{"compound": "RhPd2", "space_group": "I4/mmm", "method": "DFT-r2SCAN", "density [g/cm³]": 11.87, "energy above competing phases [meV/atom]": 50, "cohesive energy [eV/atom]": 4.50, "states at Fermi level [per eV per atom]": 0.75}
{"compound": "Cs7MgPd4I24", "space_group": "Cm", "method": "DFT-r2SCAN", "remark": "the magnetic order is undecided", "net moment [μB/atom]": 0.01}